DFT results

Pb4Sn2S2Te3Se (Cm, No. 8) / HSE03 (remark: doubtful: it includes the strain energy of another functional's geometry) / mixing enthalpy with respect to P3m1 Pb2SnSTe2 and P3m1 Pb2SnSSe2 6.679 meV/atom
Sc6IrCo5 (C2/m, No. 12) / r2SCAN (remark: doubtful) / largest single-site spin moment (m_max) 1.127 Bohr magnetons